Calculated properties

| Crystal | Case | Theory | Remark | ZPE(TS) − ZPE(free gas) − ZPE(empty glass) [eV] |
|---|---|---|---|---|
| OH-containing amorphous SiO2 (OH/Si molar ratio 1/6, cell composition Si36O75H6) | reaction Si-O + HCl → Si-Cl + H-O of one molecule with one Si-O bond, single reaction site picked for a low TS: breaking bond 1.64 Å, first shell of attacked Si 4 O, first shell of leaving O 2 Si, angle at leaving atom 125° | r2SCAN+rVV10 | the glass is a bond-switching model; the highest of 2 saddles; rough, as the saddle's unstable mode wasn't resolved; a higher saddle may lie on the way | 0.09 |